{"formula": "Bi2NiTiO6", "sg": "R3, no. 146", "xc": "r2SCAN+U", "shear elastic modulus [GPa]": 49, "modulus of elasticity [GPa]": 129}
{"formula": "Al2BiSb", "sg": "R3m, no. 160", "xc": "r2SCAN+rVV10", "shear elastic modulus [GPa]": 29, "modulus of elasticity [GPa]": 73}
{"formula": "Cu3Au3Nb2Se8", "sg": "P222", "xc": "r²SCAN", "shear elastic modulus [GPa]": 21, "modulus of elasticity [GPa]": 52}
{"formula": "GdBiFe2O6", "sg": "Pm, no. 6", "xc": "r²SCAN", "shear elastic modulus [GPa]": 58, "modulus of elasticity [GPa]": 150}